Compound	Symmetry	Theory	Enthalpy of formation [eV per atom]
Au4In7	P-43m	r2SCAN	-0.22
KMn$_4$AsSe$_3$	I$\bar{4}$m2	r2SCAN	-0.90
Sc3HfGeSi7	Pmm2	r2SCAN	-0.53
Tl2NiF4	I4/mmm	r2SCAN+rVV10	-2.10